Cs2SrMnBr6 (P-3m1) / DFT-PBEsol / effective mass of electrons 2.05 m0
Zr2GaSb3 (P-4m2) / OFR2 / volume per atom 22.1 Å³/atom
RbMgTlF4 (I4mm) / SevenNet-l3i5 (machine-learned potential) (remark: without LO-TO splitting) / highest optical phonon frequency at Γ 421 cm-1
CaGa2P2O7 (R32) / DFT-HSE06 / theoretical energy band gap 4.94 eV
CsRbAuSb (P21/m) / DFT-r2SCAN (remark: doubtful) / mean clamped-ion dielectric constant 6.421 / polarization-averaged long-wavelength refractive index 2.534
SrIrZn2 (R3m), -1.5% (0001) biaxial strain / SCAN / density of states within about 0.2 eV of the Fermi energy 0.474 states/eV per atom / ⟨vF⟩ 4.263 10⁵ m/s
In2Ga3AlP6 (P3m1) / DFT-PBEsol / bulk elastic modulus 77 GPa
MnGeO3 (Pmma) / DFT-HSE06 (remark: not the ground state) / maximum local spin moment 4.316 μ_B; vs experimental value: MnGeO3 (orthopyroxene (enstatite type), Pbca): ordered moment = 4.27 μB (for Mn, 4.2 K, first Mn sublattice, neutron diffraction)